* AlBNP (P3m1): GW (G0W0 from PBE) theoretical band-gap energy 2.20 eV